We ran HSE06 on r2SCAN geometries on an In atom (neighbours O at 2.07, 2.07, 2.12, 2.20 and 2.26 Å; nearest metal Zn at 2.78 Å; 2.59 Å from the defect) at an O vacancy (charge +1; the missing O was bonded to 2 In, 1 Ga and 1 Zn; nearest metals Ga at 2.1 Å, In at 2.1 Å, Zn at 2.6 Å, In at 2.6 Å and Zn at 3.5 Å) in low-density amorphous InGaZnO4 (4.75 g/cm³) (remark: not checked against measurements; a learned potential made the glass; this method's Ga and In couplings were 30 to 70% too small in two measured radicals; the isotropic part lacks core polarization; this form is never the stable one in HSE06) and found that its isotropic ¹¹⁵In hyperfine coupling is 95.0 MHz, its principal ¹¹⁵In hyperfine value (smallest in size) is 93.0 MHz, its principal ¹¹⁵In hyperfine value (middle in size) is 93.0 MHz and its principal ¹¹⁵In hyperfine value (largest in size) is 98.0 MHz. When the reaction O-[C4H12NSi]* + Ru(acac)3 → O-Ru(acac)2* + [C4H12NSi]acac (Ru(acac)3 = tris(acetylacetonato)ruthenium) at a full inhibitor layer of bis(dimethylamino)dimethylsilane (bound by SiMe2(NMe2)2 + H* → SiC4H12N* + C2H7N; 0.7 per nm²) on methylated amorphous SiO2 (a model of SiOCH), with 2.8 Si-CH3 and 1.4 OH per nm² (1.45 nm² cell, gas at 10 Pa) is calculated with transition-state theory on HSE06-D3(BJ)//r2SCAN+rVV10 (remark: not checked against measurements; a higher saddle may lie on the way; crowded by its periodic images; one patch of a glass that a learned potential made; the slab may have a lower form; with estimated vibrations), the log10 of the net rate per site in s⁻¹, ignoring competing reactions (150 °C) is -38.2, the log10 of the net rate per site in s⁻¹, ignoring competing reactions (250 °C) is -31.9 and the log10 of the net rate per site in s⁻¹, ignoring competing reactions (350 °C) is -27.5.